Formula  System  Functional  Remark  Result
W (110), bare  reaction SiH3(NiPr2) → SiH2(NiPr2)* + H* (SiH3(NiPr2) = (diisopropylamino)silane) at a full inhibitor layer of aniline (bound by aniline → C6H6N* + ½ H2; 2.0 per nm²), less one molecule per cell,, 1.48 nm² supercell  r2SCAN+rVV10  other bonds change too  net Bader charge of the reacting W atom at the TS 0.15 e; net Bader charge of the reacting Si atom at the TS 1.19 e; net Bader charge of the reacting H atom at the TS -0.45 e
Ru(0001), with a quarter layer of O in hcp hollows (2×2)  C atom (bonded to 3 H and N; one of 8 alike) of intact adsorbed Mo(NMe2)4, coverage 0.99 per nm²  RPBE ΔSCF on r2SCAN+rVV10 geometries  not checked against measurements; partly dissociated, with a bond stretched by over 18%  core-level C 1s binding-energy shift (relative to C bonded to 3 H and N in gaseous Mo(NMe2)4, after adding the adsorbate-free surface's work function) -0.54 eV
anatase TiO₂  Ti-site Fe, most stable configuration of each charge state  DFT-r2SCAN  not checked against measurements  (0/-) defect level above the top of the valence band 1.02 eV; d(E_T − E_V)/dp, 0/-1 level 18 meV/GPa; pressure coefficient of the energy separation from the (0/-1) level up to the CBM -21 meV/GPa
m-HfO₂  Hf vacancy, charge -1, spin 1/2, about C1 symmetry, nucleus: Hf with 7 O at 2.04 to 2.36 Å, 3.3 Å from the atom with the most spin  DD-PBE0 on HSE06 geometries  the state is in doubt; the isotropic part lacks core polarization  ¹⁷⁷Hf Fermi contact hyperfine interaction -3.66 MHz; axial part (A∥ − A_iso)/2 of the ¹⁷⁷Hf hyperfine tensor 0.15 MHz
interstitial H₂ molecule in amorphous In-Ga-Zn oxide (In:Ga:Zn = 1:2:1)  -  DD-PBE0  a learned potential made the glass; not checked against measurements  spread (1σ) over sites adjacent to voids in the lowest elementary-step barrier for H₂ cleavage into one cation-bound H and a hydroxyl at charge 0 0.23 eV; spread (1σ) over sites adjacent to voids in the lowest barrier for an elementary H₂ diffusion step at charge 0 0.45 eV
neutral Cd atom interacting with a neutral Re atom in vacuum  zero of energy at infinitely separated atoms, lowest electronic state obtained  scalar-relativistic r2SCAN  not checked against measurements; lacks spin-orbit coupling, which matters here  pair interaction energy at an interatomic distance of 1.8 Å 10.08 eV; pair interaction energy at an interatomic distance of 2 Å 4.345 eV; pair interaction energy at an interatomic distance of 2.2 Å 1.637 eV; pair interaction energy at an interatomic distance of 2.4 Å 0.521 eV; pair interaction energy at an interatomic distance of 2.6 Å 0.056 eV; pair interaction energy at an interatomic distance of 2.8 Å -0.148 eV
alpha-quartz SiO₂  Si-site Ir, most stable configuration of each charge state  DFT-r2SCAN  not checked against measurements  V_rel (q = +1, E_F = VBM) 1.5 Å³; ΔV_rel (q = +1, E_F = E_C) 16.4 Å³; dE_f/dε_∥ ((001) biaxial strain, tension positive, charge state +1, E_F = E_VBM) 29 meV/%; strain derivative of the defect formation energy for uniaxial stress along [100] (tensile strain positive), charge state +1, E_F at the VBM, minimum over defect orientations -7 meV/%; max. dE_f/dε over orientations (uniaxial stress ∥ [100], tensile ε > 0, q = +1, E_F = E_VBM) 44 meV/%
MoI2 adsorbed on Si-terminated hexagonal MoSi2(10-11)  -  rev-vdW-DF2  -  q_Bader(ads) -0.30 e; ΔΦ_ads at an area of 1.07 nm² per adsorbate 0.08 eV; top harmonic vibrational frequency of the adsorbed species 257 1/cm
Si(111):H  reaction GeH2(g) + H* → GeH3* (insertion in a surface bond) at a surface Si atom, 1.15 nm² supercell  r2SCAN+rVV10  -  transition-state shift in the cell's outward dipole with respect to the surface before the reaction step -0.04 e Å; q_Hirshfeld(reacting Si) at the TS 0.06 e; q_Hirshfeld(reacting H) at the TS -0.05 e; q_Hirshfeld(reacting Ge) at the TS 0.10 e; change in the cell's outward dipole (with the products adsorbed, from the surface before the step) -0.01 e Å
gaseous MoMe6  name: hexamethylmolybdenum  PBE0-D3(BJ)//ωB97X-D3(BJ)  not checked against measurements  VIE 8.44 eV; adiabatic ionisation potential (AIP) for forming the cation as weakly bound fragments 5.28 eV; electron affinity (vertical) 1.06 eV; adiabatic electron affinity (EA_a) 1.82 eV; anion VDE 2.11 eV
reduced-density amorphous InGaZnO₄ (ρ = 5.24 g cm⁻³)  O atom (bonded to 2 In and 1 Zn; 3.19 Å from the defect) at interstitial H (charge -1; as H on metal; nearest metals Ga at 1.5 Å, Zn at 2.7 Å, Ga at 2.8 Å, Ga at 3.0 Å and In at 3.0 Å)  DFT-r2SCAN  not checked against measurements; a learned potential made the glass; usually not the lowest form at this charge; without the cell's charged background, about 0.2 eV higher per unit of positive charge; with the core hole its sign may differ  O 1s binding energy shift in the initial-state approximation, relative to the O mean in the pristine film -0.63 eV; initial-state O 1s core-level binding energy shift relative to the same atom in the defect-free structure -0.16 eV
neutral Zn atom interacting with a neutral La atom in vacuum  lowest-lying state found, rV(r)/(Z_1Z_2) in atomic units  scalar-relativistic r2SCAN  not checked against measurements; r2SCAN's free La atom has a configuration that isn't the lowest in CCSD(T)  screening function at an interatomic distance of 1 Å 0.00691; screening function at an interatomic distance of 1.1 Å 0.00489; screening function at an interatomic distance of 1.2 Å 0.00353; screening function at an interatomic distance of 1.3 Å 0.00257; screening function at an interatomic distance of 1.4 Å 0.00187; screening function at an interatomic distance of 1.5 Å 0.00136